NH adsorbed on Ir(211) precovered with 9.1 NH per nm² (1.09 nm² cell) was studied in RPBE//rev-vdW-DF2 (remark: the same calculation in rev-vdW-DF2 missed its lab check on clean surfaces), where its formation energy (against NH3(g) and H2(g)) equals 1.28 eV and its change in adsorption energy from the clean surface (positive if weaker) equals 1.33 eV.
the adsorbate cyclo[CCHCHCHCH] on an IrAl(110) slab with Al and Ir both in the terminating layer was studied in rev-vdW-DF2 (remark: this method missed its lab check), where its formation energy (against CH4(g) and H2(g)) equals 5.72 eV.
Rh(CH3)F5 adsorbed on the Rh(111) surface was studied in RPBE//rev-vdW-DF2 (remark: the same calculation in rev-vdW-DF2 missed its lab check; some starts fell apart, so it may be short-lived), where its formation energy (against Rh(s), CH4(g), HF(g) and H2(g)) equals 3.97 eV.
Me-amd adsorbed on Ru/Si-terminated CsCl-type RuSi(110) (Me-amd: N,N'-dimethylacetamidinate) was studied in RPBE//rev-vdW-DF2 (remark: the same calculation in rev-vdW-DF2 missed its lab check), where its formation energy (against CH4(g), NH3(g) and H2(g)) equals 5.22 eV.